Computed values

Calculations on the reaction Zn-O + HBr → Zn-Br + H-O of one molecule with one Zn-O bond in InGaZnO4 (amorphous) (for one 1.92 Å bond chosen for a low-energy transition state, attacked Zn bonded to 4 O, leaving O bonded to 2 Ga and 1 Zn at 122° and 123° to that bond) with r²SCAN+rVV10 (remark: this method missed its lab check on reaction energies; a learned potential made the glass; other bonds change too; the search is unsure in glasses with a metal; the molecule falls apart with no barrier; the attacked bond doesn't fully break; includes a lasting rearrangement of the glass) yield a free energy of reaction (each gas at 1 bar, 25 °C) of 0.19 eV, a free energy of reaction (each gas at 1 bar, 400 °C) of 0.81 eV and a free energy of reaction (each gas at 1 bar, 900 °C) of 1.61 eV.
Calculations on the reaction Ga-O + H2S → Ga-SH + H-O of one molecule with one Ga-O bond in Ga2O3 (amorphous) (attack on the Ga of an GaO5 unit at one 1.91 Å bond chosen for a low saddle point, leaving O shared by 3 Ga at 120° and 121° to that bond) with r²SCAN+rVV10 (remark: this method missed its lab check on reaction energies; a learned potential made the glass; other bonds change too; the search is unsure in glasses with a metal; the attacked bond doesn't fully break) yield a free energy of reaction (each gas at 1 bar, 25 °C) of 1.04 eV, a free energy of reaction (each gas at 1 bar, 400 °C) of 1.69 eV and a free energy of reaction (each gas at 1 bar, 900 °C) of 2.50 eV.
Calculations on the reaction Ta-N + HCl → Ta-Cl + H-N of one molecule with one Ta-N bond in Ta3N5 (amorphous) (one representative scissile bond (2.04 Å), attacked Ta centre bound to 5 N, leaving-group N bound to 4 Ta at 97°, 98° and 140° to the scissile bond) with r²SCAN+rVV10 (remark: this method missed its lab check on reaction energies; a learned potential made the glass; other bonds change too; the search is unsure in glasses with a metal; the molecule splits at another bond first; the attacked bond doesn't fully break) yield a free energy of reaction (each gas at 1 bar, 25 °C) of 1.96 eV, a free energy of reaction (each gas at 1 bar, 400 °C) of 2.59 eV and a free energy of reaction (each gas at 1 bar, 900 °C) of 3.41 eV.
With r²SCAN+rVV10, we obtain for the reaction Si-N + HBr → Si-Br + H-N of one molecule with one Si-N bond in amorphous SiBCN network in which 8% of the atoms are hydrogen (simulation cell Si28B24N54C8H10) (a single 1.67 Å bond taken as typical, Si under attack has 3 Si–N and 1 Si–C bonds, leaving N bridges 3 Si with angles of 124° and 140° to the attacked bond) (remark: this method missed its lab check on reaction energies; the glass is a bond-switching model; other bonds change too; this glass's gap and easiest reactions may be those of defects; the attacked bond doesn't fully break) a free energy of reaction (each gas at 1 bar, 25 °C) of 5.66 eV, a free energy of reaction (each gas at 1 bar, 400 °C) of 6.32 eV and a free energy of reaction (each gas at 1 bar, 900 °C) of 7.17 eV.
With r²SCAN+rVV10, we obtain for the reaction La-O + HCl → La-Cl + H-O of one molecule with one La-O bond in La2Si2O7 (amorphous) (for cleavage of one 2.16 Å bond chosen for its low final-state energy, with attack on La bound to 6 O and the leaving O bridging 3 La at 127° and 138° to the cleaved bond) (remark: this method missed its lab check on reaction energies; a learned potential made the glass; other bonds change too; the search is unsure in glasses with a metal; the molecule falls apart with no barrier; the attacked bond doesn't fully break) a free energy of reaction (each gas at 1 bar, 25 °C) of -1.37 eV, a free energy of reaction (each gas at 1 bar, 400 °C) of -0.82 eV and a free energy of reaction (each gas at 1 bar, 900 °C) of -0.11 eV.
With r²SCAN+rVV10, we obtain for the reaction Si-O + HF → Si-F + H-O of one molecule with one Si-O bond in Na2Si2O5 (amorphous) (attack on Si bonded to 4 O, cleaving one typical 1.64 Å bond to O that bridges 2 Si at 130°) (remark: this method missed its lab check on reaction energies; a learned potential made the glass; other bonds change too; the search is unsure in glasses with a metal) a free energy of reaction (each gas at 1 bar, 25 °C) of 0.61 eV, a free energy of reaction (each gas at 1 bar, 400 °C) of 1.20 eV and a free energy of reaction (each gas at 1 bar, 900 °C) of 1.97 eV.
With r²SCAN+rVV10, we obtain for the reaction Si-O + HCl → Si-Cl + H-O of one molecule with one Si-O bond in SiO2 (amorphous, low density) (attack on Si bonded to 4 O, cleaving one typical 1.63 Å bond to O that bridges 2 Si at 127°) (remark: this method missed its lab check on reaction energies; the glass is a bond-switching model) a free energy of reaction (each gas at 1 bar, 25 °C) of 1.65 eV, a free energy of reaction (each gas at 1 bar, 400 °C) of 2.20 eV and a free energy of reaction (each gas at 1 bar, 900 °C) of 2.89 eV.
Calculations on the reaction Si-N + H2 → Si-H + H-N of one molecule with one Si-N bond in Si46N32C26H28 model of a-SiCN:H at 21 at% H (at one Si–N bond (1.94 Å) chosen for its low-lying transition state, where the attacked Si has 2 N and 2 C neighbors and the leaving N has 3 Si, at 103° and 144° to the bond) with r²SCAN+rVV10 (remark: this method missed its lab check on reaction energies; the glass is a bond-switching model; this glass's gap and easiest reactions may be those of defects) yield a free energy of reaction (each gas at 1 bar, 25 °C) of 0.01 eV, a free energy of reaction (each gas at 1 bar, 400 °C) of 0.53 eV and a free energy of reaction (each gas at 1 bar, 900 °C) of 1.24 eV.
With r²SCAN+rVV10, we obtain for the reaction B-N + HCl → B-Cl + H-N of one molecule with one B-N bond in threefold-coordinated (sp²) amorphous BN (one bond chosen as representative, 1.44 Å long, coordination 3 N at the attacked B and 3 B at the leaving N, angles to the bond at that N 110° and 119°) (remark: this method missed its lab check on reaction energies; the glass is a bond-switching model) a free energy of reaction (each gas at 1 bar, 25 °C) of 1.76 eV, a free energy of reaction (each gas at 1 bar, 400 °C) of 2.38 eV and a free energy of reaction (each gas at 1 bar, 900 °C) of 3.17 eV.
Calculations on the reaction S-S + HCl → S-Cl + H-S of one molecule with one S-S bond in GeS2 (amorphous) (at one 2.06 Å bond picked for a low transition state, with the attacked S bonded to 1 S and 1 Ge, and the leaving S to 2 S at an angle of 107° to the bond) with r²SCAN+rVV10 (remark: this method missed its lab check on reaction energies; a learned potential made the glass) yield a free energy of reaction (each gas at 1 bar, 25 °C) of 1.44 eV, a free energy of reaction (each gas at 1 bar, 400 °C) of 1.98 eV and a free energy of reaction (each gas at 1 bar, 900 °C) of 2.68 eV.
Calculations on the reaction Sn-O + HBr → Sn-Br + H-O of one molecule with one Sn-O bond in SnO2 (amorphous) (one bond chosen as representative, 2.05 Å long, coordination 6 O at the attacked Sn and 3 Sn at the leaving O, angles to the bond at that O 102° and 130°) with r²SCAN+rVV10 (remark: this method missed its lab check on reaction energies; a learned potential made the glass; other bonds change too; the search is unsure in glasses with a metal; includes a lasting rearrangement of the glass) yield a free energy of reaction (each gas at 1 bar, 25 °C) of 3.23 eV, a free energy of reaction (each gas at 1 bar, 400 °C) of 3.87 eV and a free energy of reaction (each gas at 1 bar, 900 °C) of 4.70 eV.
With r²SCAN+rVV10, we obtain for the reaction Ge-Se + CH3OH → Ge-OCH3 + H-Se of one molecule with one Ge-Se bond in amorphous GeSe (at one 2.42 Å bond picked as typical, with the attacked Ge bonded to 3 Se and 1 Ge, and the leaving Se to 2 Ge at an angle of 93° to the bond) (remark: this method missed its lab check on reaction energies; a learned potential made the glass; other bonds change too) a free energy of reaction (each gas at 1 bar, 25 °C) of 2.20 eV, a free energy of reaction (each gas at 1 bar, 400 °C) of 2.87 eV and a free energy of reaction (each gas at 1 bar, 900 °C) of 3.71 eV.
With r²SCAN+rVV10, we obtain for the reaction Ti-O + H2S → Ti-SH + H-O of one molecule with one Ti-O bond in TiO2 (amorphous) (one bond chosen as representative, 1.96 Å long, coordination 6 O at the attacked Ti and 3 Ti at the leaving O, angles to the bond at that O 99° and 102°) (remark: this method missed its lab check on reaction energies; a learned potential made the glass; other bonds change too; the search is unsure in glasses with a metal; the attacked bond doesn't fully break) a free energy of reaction (each gas at 1 bar, 25 °C) of 3.06 eV, a free energy of reaction (each gas at 1 bar, 400 °C) of 3.77 eV and a free energy of reaction (each gas at 1 bar, 900 °C) of 4.68 eV.
Calculations on the reaction Si-C + HCl → Si-Cl + H-C of one molecule with one Si-C bond in a-SiC:H (42 at.% H, Si40C44H60) (one representative site: d(Si–C) = 1.95 Å, attacked Si neighbors 1 H + 3 C, leaving C neighbors 4 Si, ∠Si–C–Si = 108°, 109°, 110° from this bond) with r²SCAN+rVV10 (remark: this method missed its lab check on reaction energies; the glass is a bond-switching model) yield a free energy of reaction (each gas at 1 bar, 25 °C) of 0.37 eV, a free energy of reaction (each gas at 1 bar, 400 °C) of 0.98 eV and a free energy of reaction (each gas at 1 bar, 900 °C) of 1.78 eV.
With r²SCAN+rVV10, we obtain for the reaction Ca-O + HF → Ca-F + H-O of one molecule with one Ca-O bond in CaMgSi2O6 (amorphous) (representative site with a 2.36 Å Ca–O bond, target Ca bound to 6 O, leaving O bound to 1 Si, 1 Mg and 1 Ca inclined at 104° and 129° to the bond) (remark: this method missed its lab check on reaction energies; a learned potential made the glass; other bonds change too; the search is unsure in glasses with a metal; the attacked bond doesn't fully break) a free energy of reaction (each gas at 1 bar, 25 °C) of 0.28 eV, a free energy of reaction (each gas at 1 bar, 400 °C) of 0.87 eV and a free energy of reaction (each gas at 1 bar, 900 °C) of 1.64 eV.
With r²SCAN+rVV10, we obtain for the reaction B-O + HBr → B-Br + H-O of one molecule with one B-O bond in Si28B6P4O75 glass (a borophosphosilicate with Si, B and P in the atomic proportions 14:3:2) (one representative bond, r = 1.36 Å, attacked atom B (neighbors O ×3), leaving atom O (neighbors B ×1, Si ×1, bond angle 137°)) (remark: this method missed its lab check on reaction energies; the glass is a bond-switching model; the attacked bond doesn't fully break) a free energy of reaction (each gas at 1 bar, 25 °C) of 1.01 eV, a free energy of reaction (each gas at 1 bar, 400 °C) of 1.63 eV and a free energy of reaction (each gas at 1 bar, 900 °C) of 2.44 eV.
Calculations on the reaction Si-O + H2S → Si-SH + H-O of one molecule with one Si-O bond in Si36O75H6 model of amorphous SiO2 with a 1:6 OH-to-Si ratio (attack on Si bonded to 4 O, cleaving one typical 1.59 Å bond to O that bridges 2 Si at 172°) with r²SCAN+rVV10 (remark: this method missed its lab check on reaction energies; the glass is a bond-switching model; the attacked bond doesn't fully break) yield a free energy of reaction (each gas at 1 bar, 25 °C) of 2.28 eV, a free energy of reaction (each gas at 1 bar, 400 °C) of 2.93 eV and a free energy of reaction (each gas at 1 bar, 900 °C) of 3.75 eV.